antiperovskite Lu3AlC / r2SCAN / energy of formation: -0.60 eV per atom
CuAl2-type Mo2B / LDA / density of states within about 0.4 eV of the Fermi level: 0.648 states/eV per atom
MgPbBi2 [P4/mmm] / HSE06 / theoretical band gap: 0.00 eV
Ca2Ir2In [Immm] / SCAN / density of states within about 0.4 eV of the Fermi level: 0.471 states/eV per atom
MnFeB [P4/mbm], superlattice with 1/1 periodicity / r2SCAN (remark: doubtful: it includes the strain energy of another functional's geometry) / energy of formation: -0.14 eV per atom
Cu4Sn2BiSb [P-6m2], 1 + 1 superlattice / vdW-DF-cx / density of states within about 0.4 eV of the Fermi level: 0.385 states/eV per atom
BaAg2 [P6/mmm] / r2SCAN / theoretical band gap: 0.00 eV
Sc2RuLi [Fm-3m] / HSE06 / density of states within about 0.4 eV of the Fermi level: 0.548 states/eV per atom
Ca4CdSnPb [R-3m], superlattice with 2/2 periodicity / PBEsol / energy of formation: -0.57 eV per atom
Pb4SSeTe2 [R-3m] / r2SCAN / volume: 31.3 Å³ per atom
CaO2 [I4/mmm] / OFR2 / energy of formation: -2.02 eV per atom [measured: formation enthalpy -652.7 kJ/mol (C11, 298.15 K)]
Fe3AlSi2 [P4/mmm] / PET-OMat-S (machine-learned potential) / volume: 10.9 Å³ per atom
TiMoSe2Te2 [P3m1] / r2SCAN+rVV10 / energy of formation: -0.73 eV per atom
AgCd5 [P4/mmm] / PBEsol / theoretical band gap: 0.00 eV
Zn2SeS [P-4m2], superlattice with 3/3 periodicity / TM / hole mass (harmonic mean over directions): 0.356 m_e
NaLiTi2S4 [P21/m], 2 + 2 superlattice / r2SCAN / energy of formation: -1.61 eV per atom
OsCoSn4 [I422] / r2SCAN / theoretical band gap: 0.00 eV
Ag2InGaO4 [P2/c], superlattice with 2/2 periodicity / WC (remark: doubtful) / hole mass (harmonic mean over directions): 0.759 m_e
CaCoSn [P4/nmm] / PBEsol+SOC / density of states within about 0.4 eV of the Fermi level: 0.819 states/eV per atom / largest spin moment on one atom: 0.579 μB / largest orbital moment on one atom, in size: 0.039 μB
C11b Cr2Al [I4/mmm] / rSCAN / density of states within about 0.4 eV of the Fermi level: 0.718 states/eV per atom
FeSi2 [P4/mmm] / r2SCAN / density of states within about 0.4 eV of the Fermi level: 0.384 states/eV per atom
LaCmBr6 [P-6] / HSE06+BSE (remark: doubtful) / binding energy of the lowest direct exciton: 0.792 eV / energy of the lowest bright exciton: 3.782 eV / refractive index at 589 nm with excitons: 2.160
Pt3PdCoNiGe6 [Pm] / HSE12s / density of states within about 0.4 eV of the Fermi level: 0.140 states/eV per atom
YSn [Cmcm] / r2SCAN+D3(BJ) / density of states within about 0.4 eV of the Fermi level: 0.509 states/eV per atom